Q: What does PET-MAD-S 1.6 (machine-learned potential) give for GaCsF$_4$ (P4/mmm)?
A: The bulk modulus B$_0$ is 57 GPa.

Q: What does DFT-PBEsol give for GaPd$_2$Mg (Fm$\bar{3}$m)?
A: The bulk modulus B$_0$ is 140 GPa.

Q: What does DFT-PBEsol give for Rh$_2$Ru (Immm)?
A: The bulk modulus B$_0$ is 314 GPa.

Task: estimate the DFT-PBEsol result for PtPdGe (P6$_3$mc).
Answer: bulk modulus B$_0$ 172 GPa